First-principles data

AsCd2I, 2D sheet, two layers, turned 180°, I over a hollow; rSCAN (remark: doubtful); EA: 4.06 eV
BiSbSe2Te, 2D sheet, two layers, parallel, Se over Bi; r2SCAN+rVV10; EA: 4.70 eV
BiSbTe3, 2D sheet, two layers, parallel, Te over Te; HSE06@PBE (remark: doubtful); EA: 4.10 eV
O2Pt, 2D sheet, two layers, turned 180°, O over O; PBE+D3(BJ); EA: 5.39 eV
MoSeTe, 2D sheet; PBEsol (remark: doubtful); EA: 3.45 eV
S2W, 2D sheet, two layers, parallel, S over S; HSE06; EA: 3.65 eV
Bi2Te3, 2D sheet; HSE06; EA: 4.23 eV
BiGe2SbSe5, 2D sheet, two layers, parallel, Se over Sb; HSE06 (remark: doubtful); EA: 4.63 eV
PtS2, 2D sheet, two layers, turned 180°, S over S; PBE+D3(BJ); EA: 4.65 eV
S2Sn, 2D sheet; r2SCAN+rVV10; EA: 5.18 eV
BiSbSeTe2, 2D sheet, two layers, turned 180°, Te over Sb; LDA (remark: doubtful); EA: 4.75 eV
ordered InSe0.5S0.5, 2D sheet; PBE+D3(BJ) (remark: doubtful); EA: 4.54 eV
WSe2, sheet, two layers, parallel, Se over Se; LDA; EA: 3.87 eV
MoSSe, 2D sheet, two layers, parallel, S over a hollow; HSEsol (remark: doubtful); EA: 3.51 eV
PtSeTe, 2D sheet, two layers, turned 180°, Te over Te; PBE (remark: doubtful); EA: 4.96 eV
ordered In0.5Ga0.5Se, 2D sheet, two layers, turned 180°, Se over In; LDA (remark: doubtful); EA: 5.11 eV
WSSe, sheet, two layers, parallel, S over W; r2SCAN+D3(BJ)+SOC (remark: doubtful); EA: 3.42 eV
CoO2, 2D sheet; LDA+U; EA: 7.68 eV
ordered HfNI0.5Br0.5, 2D sheet, two layers, parallel, I over Br; AM05 (remark: doubtful); EA: 4.81 eV
HfSe2, 2D sheet, two layers, parallel, Se over Hf; PBE; EA: 5.06 eV
AsSbSe2Te, sheet, two layers, turned 180°, Se over Te; HSE06@PBE (remark: doubtful); EA: 4.50 eV
MoTe2, 2D sheet; rev-vdW-DF2; EA: 3.97 eV
O2Sn, 2D sheet, two layers, parallel, O over a deeper O; PBE+D3(BJ); EA: 5.96 eV
S2Zr, 2D sheet, two layers, turned 180°, S over S; PBE+D3(BJ); EA: 5.44 eV